Simulation summary

Formula, System, Theory, Remark, Result
"gas-phase dissociative ionization e⁻ + Ru(C4H6)(CO) → Ru(CO) + 1,3-C4H6⁺ + 2 e⁻", ligand: butadiene, ωB97M-V//ωB97X-D3(BJ), "not checked against measurements; unsure, as CCSD(T) disagrees", thermodynamic threshold energy at 0 K 11.23 eV
"Ru (0001), bare", "inhibitor layer of bis(dimethylamino)dimethylsilane (bound by SiMe2(NMe2)2 → SiC6H17N2* + ½ H2), 0.6 molecules per nm² in a 1.57 nm² surface cell", r2SCAN+rVV10, -, E_vac − E_F 3.82 eV